Simulation summary

Fr2NiO2 (I4/mmm), N substituting for O, 1 in 10; r2SCAN+rVV10; net spin moment of the cell 9 μB; largest spin moment on one atom 1.308 μB
(0 0 1) Au3Pd2Ca2 surface (C2/m, No. 12), film thickness 19.2 Å; OFR2; work function 4.28 eV
ZrSSe (P2/m, No. 10), free-standing 2D crystal, layer count 2; HSE06+D3; ionization energy 6.45 eV
BiSc4Te2Se (P2/m, No. 10), neutral bismuth-on-scandium antisite (next to 2 Bi, 1 Se and 3 Te), 32-atom supercell, elemental reference states; HSE06 (remark: doubtful: it includes the strain energy of another functional's geometry); defect formation energy 2.89 eV
CoCaOS (Cmc21, No. 36), neutral interstitial cobalt, 32-atom supercell, elemental reference states; BEEF-vdW (remark: doubtful: it includes the strain energy of another functional's geometry); defect formation energy 2.33 eV
tetragonal BaTiO3 (P4mm), Hf substituting for Ti, 12.5% Hf; HSE06; lattice constant a 3.986 Å; lattice constant c 4.089 Å; mean distance from the doped site to its 6 nearest neighbours 2.076 Å; change in volume per atom 1.085 %
Hf3Fe2Si4 (C2/m, No. 12), neutral iron vacancy, cell size N_atoms = 36; PBEsol; mean outward shift of the defect site's first shell of neighbours -0.149 Å; largest shift of a host atom 0.230 Å
CuRh2Zr (Fm-3m, No. 225), neutral zirconium vacancy, 32-atom supercell, elemental reference states; PBEsol; defect formation energy 4.35 eV
In3AlP2Sb2 (Pm), Cd substituting for In (site 3 of 3), 1 in 12; HSE06; calculated widest gap near the Fermi level 0.276 eV; calculated gap between filled and empty levels 0.000 eV
Ni2CoY3 (P4/mmm, No. 123), neutral cobalt vacancy, cell size N_atoms = 24; r2SCAN (remark: doubtful); spin polarisation near the Fermi level 0.60 %; net spin moment of the cell 2.041 μB; largest spin moment on one atom 1.343 μB
VF3 (Pm-3m, No. 221); r2SCAN+rVV10; density of states within about 0.4 eV of the Fermi level 0.603 states/eV per atom; spin polarisation near the Fermi level 100 %; largest spin moment on one atom 1.655 μB
SnPbS2 (P3m1, No. 156), indium at the lead position, on 1 of 9 sublattice sites; r2SCAN+rVV10; lattice constant a 3.956 Å; lattice constant c 7.783 Å; mean distance from the doped site to its 3 nearest neighbours 2.710 Å; change in volume per atom -1.634 %